Formula	Space group	Method	Formation enthalpy [eV/atom]
CdGaF5·7H2O	P-1	r2SCAN+rVV10	-1.50